Calculated properties

We ran LAK on r2SCAN geometries on an O atom (bonded to 2 In and 2 Zn; 3.69 Å from the defect) at an O vacancy (charge +2; the missing O was bonded to 2 In, 1 Ga and 1 Zn; nearest metals Zn at 2.5 Å, In at 2.5 Å, Ga at 2.7 Å, In at 2.8 Å and Zn at 3.1 Å) in amorphous InGaZnO₄ (remark: such values missed their lab check; a learned potential made the glass) and found that its C_Q(¹⁷O) is -2.80 MHz.